HSE03 run on MnCs2F5 [P4/mmm] (remark: not the ground state) finished: computed energy gap between occupied and unoccupied states = 3.017 eV, largest single-site spin moment (m_max) = 3.477 μ_B
DD-RSH-CAM run on Tl2O [R-3m], Vac_Tl^{0} (site 2 of 2), 24-atom supercell finished: computed energy gap between occupied and unoccupied states = 0.189 eV, net μ_spin per cell = 1 μ_B, largest single-site spin moment (m_max) = 0.204 μ_B
DFT (PBEsol) run on ScOF [P41212], P_O, 1/16 substitution finished: computed energy gap between occupied and unoccupied states = 0.841 eV
hybrid DFT (HSE06) run on GeBi2Te4 [R-3m], Re substituting for Bi, 1 in 8 finished: computed energy gap between occupied and unoccupied states = 0.135 eV, net μ_spin per cell = 2 μ_B, largest single-site spin moment (m_max) = 1.514 μ_B
BLYP run on AuPd2AgO4 [P2/m], Vac_Pd^{0} (4-fold site), 24-atom supercell finished: computed energy gap between occupied and unoccupied states = 0.000 eV
BEEF-vdW run on ReOCl4 [I4] finished: computed energy gap between occupied and unoccupied states = 0.395 eV
TPSS run on BaTiNiP2 [I-4m2], neutral Ti-on-Ni antisite, 25-atom cell finished: computed energy gap between occupied and unoccupied states = 0.000 eV
rVV10 run on SnGeS2Se2 [P3m1], I substituting for Se (next to 3 Ge), 1 in 8 finished: computed energy gap between occupied and unoccupied states = 0.000 eV